DFT results

| Formula | System | Theory | Remark | Initial-state term of ΔE_B(Hf 4f7/2) relative to the substrate line [eV] |
|---|---|---|---|---|
| fluorinated monoclinic HfO2(-111), with 18.3 F per nm² | surface Hf atom (bonded to 4 F and 4 O; 2.2 Å below the adsorbate-free surface's top heavy atom) beside intact adsorbed Mo(CO)6, coverage 0.76 per nm² | r2SCAN ΔSCF on r2SCAN+rVV10 geometries | its lab check passed, but had no case like this; the surface is metastable, as it has a lower form; a bond of the surface opens; less sure for a transition metal in a compound | 0.65 |